Computed values

a free-standing (101) film of 8 cation layers cut from polar orthorhombic (Pca21) Hf0.5Zr0.5O2 (polar axis c, Hf and Zr in alternate planes, with 3 NH3 taken up on each face per 37 Å² cell) was studied in r2SCAN+rVV10 (remark: not checked against measurements; it may have no barrier to the lower form; only metastable), where its average bond length in cation layer 1 from the positive polar surface equals 2.118 Å, its average bond length in cation layer 2 from the positive polar surface equals 2.126 Å, its average bond length in cation layer 3 from the positive polar surface equals 2.132 Å, its average bond length in cation layer 4 from the positive polar surface equals 2.127 Å, its average bond length in cation layer 5 from the positive polar surface equals 2.126 Å and its average bond length in cation layer 6 from the positive polar surface equals 2.132 Å.
SiHCl3* → SiHCl2* + Cl* on the Ni-terminated (100) surface of δ-Ni2Si (b < a < c setting) with 5.7 CO/nm² preadsorbed (slab cell with a surface area of 1.05 nm²) was studied in RPBE//rev-vdW-DF2 (remark: the saddle has no imaginary mode on a rigid slab; the layer rearranges into a higher form than its reference, and a lower one may exist; the barrier may be too low, as DFT didn't follow the whole path), where its apparent activation barrier, referenced to the gas-phase reactant equals 1.49 eV and its ΔΔE_TS (covered − clean, each vs. gas phase) equals 1.81 eV.
The (Ga_Al–Mg_Al) defect complex in θ-Al2O3 (charge +1, spin 1, on the Al site with 4 O at a mean 1.77 Å and the Al site with 6 O at a mean 1.93 Å, about C1 symmetry, nucleus: O with 3 Al at 1.77 to 1.87 Å, 5.03 Å from the atom with the most spin) was studied in DFT-HSE06, where its a_iso(¹⁷O) equals -5.35 MHz, its ¹⁷O anisotropic HFCC A_aniso (A∥ = A_iso + 2A_aniso) equals -5.36 MHz, its nuclear quadrupole coupling constant of ¹⁷O equals 3.80 MHz, its EFG asymmetry (Vxx − Vyy)/Vzz equals 0.38, its N↑ − N↓ in the atom's Voronoi cell equals 0.059 electrons and its integrated s spin density inside the atomic PAW sphere equals 0.002 electrons.
Within r2SCAN+rVV10, the reaction Me* + H* → CH4 (ligand's removal by adsorbed hydrogen; following CH4 → Me* + H*) on Al(111) surface, no adsorbates or surface termination groups (in-plane supercell area 1.10 nm²) is found to have a ZPE correction to Ea of -0.04 eV and a ZPE contribution to the reaction energy, taken to the separated products of 0.10 eV.
Within PBEsol ΔSCF on HSE06 geometries, an Al atom (bonded to 4 O at 1.73 to 1.81 Å; 2.2 Å from the defect's centre; 2.6 Å into the amorphous Al2O3 from the interface at the Ga face (0001) of Al0.25Ga0.75N) at an O vacancy (charge +2; 3.0 Å into the amorphous Al2O3 from the interface at the Ga face (0001) of Al0.25Ga0.75N) in a stack of Al2O3 on (0001)-oriented Al0.25Ga0.75N (remark: atoms' shifts narrowly missed their lab check; one small model of the interface; the glass has partly ordered; the frozen core made Al's shifts 12% off in test molecules) is found to have an Al 2p core-level shift (CLS) referenced to the same atom in the defect-free cell of 1.05 eV, an initial-state contribution to the Al 2p core-level shift relative to the same atom without the defect of 0.98 eV and a final-state (screening) contribution to the Al 2p binding energy shift relative to the same atom in the defect-free structure of 0.07 eV.
The point defect Os_Sn in cassiterite (O2Sn) (charge +1, spin 3/2, about D2h symmetry, nucleus: Os with 6 O at 1.96 to 1.98 Å, part of the defect and with the most spin) was studied in DFT-HSE06, where its N↑ − N↓ in the atom's Voronoi cell equals 2.120 electrons, its integrated s spin density inside the atomic PAW sphere equals 0.121 electrons, its atomic p spin population ρp (PAW sphere) equals 0.016 electrons, its d-orbital spin population in the atom's PAW sphere equals 2.136 electrons and its f component of the site's PAW-sphere spin magnetisation equals -0.020 electrons.
Within DFT-PBEsol, the band of the symmetric Si-H stretch of SiH2 bonded to two O (one mode per cell) at the reacting site after the step O-SiH3* + H2O → O-SiH2(OH)* + H2 (earlier: SiH3(NiPr2) binds at O-H and loses NiPr2 as HNiPr2) on amorphous InGaZnO4 with 6.9 OH per nm² (1.2 nm² cell) (remark: not checked against measurements; one small patch, and a learned potential made the glass; the product may have lower forms) is found to have an IR intensity per cell from the dynamic dipole normal to the surface of 8.3 km/mol.
The reaction Ge2H6(g) → GeH3* + GeH3* (dissociative adsorption) at two neighbouring atoms of a step's edge (bare Si and bare Si) on otherwise H-passivated Si(001)-2×1 surface with non-rebonded SB steps (in-plane supercell area 4.73 nm²) was studied in r2SCAN+rVV10, where its final-state Ge–Si bond length (shorter of the two bonds formed) equals 2.39 Å and its d(Ge–Si) in the product (longer of the two new bonds) equals 2.39 Å.